{"formula": "rhombohedral calcium nitride hydride", "sg": "No. 166", "case": "neutral calcium vacancy, 28-site supercell", "xc": "TM", "net magnetic moment of the simulation cell (spin only) [μ_B]": 2, "largest local magnetic moment (spin contribution) [μ_B]": 0.378}
{"formula": "HP3-silicon disulfide", "case": "iridium on the silicon site, 1 out of 8", "xc": "PBEsol+SOC", "net magnetic moment of the simulation cell (spin only) [μ_B]": 0.965, "largest local magnetic moment (spin contribution) [μ_B]": 0.392, "maximum absolute site-resolved orbital moment m_orb [μ_B]": 0.053}